Within r2SCAN, orthorhombic ZrWSi [Pnma, #62] is found to have a lowest q = 0 optical phonon frequency ν_opt (minus sign if imaginary) of 114.4 cm-1.
WRh2Al3 [P4/mmm] was studied in PBEsol, where its lowest q = 0 optical phonon frequency ν_opt (minus sign if imaginary) equals 107.2 cm-1.
Within MACE-MPA-0 (machine-learned potential), hexagonal ordered LaZnGe₀.₅Sn₀.₅ [P6̄m2, #187] is found to have a lowest q = 0 optical phonon frequency ν_opt (minus sign if imaginary) of -30.42 cm-1.
CoIrGe2 [Pmn21] (+1% uniaxial strain along [010]) was studied in r2SCAN, where its lowest q = 0 optical phonon frequency ν_opt (minus sign if imaginary) equals 81.65 cm-1.
Within SevenNet-0 (machine-learned potential), monoclinic BaCaNi [P2₁/m, #11] (+2% uniaxial strain along [100]) (remark: doubtful: it relaxed to a cell whose proportions differ from the given one's by over 8%) is found to have a lowest q = 0 optical phonon frequency ν_opt (minus sign if imaginary) of -69.65 cm-1.
Within PET-MAD-S 1.6 (machine-learned potential), hexagonal TiPtAl [P6₃/mmc, #194] (+1.2% uniaxial strain along [11-20]) is found to have a lowest q = 0 optical phonon frequency ν_opt (minus sign if imaginary) of 77.95 cm-1.
Within PBEsol, orthorhombic HfZr₂Pt₃In₃ [Amm2, #38] is found to have a lowest q = 0 optical phonon frequency ν_opt (minus sign if imaginary) of 70.94 cm-1.
Within PET-OMat-S+D3(BJ) (machine-learned potential), Ba2SeH2 [I4/mmm] (-1% biaxial strain in the (100) plane) is found to have a lowest q = 0 optical phonon frequency ν_opt (minus sign if imaginary) of 70.01 cm-1.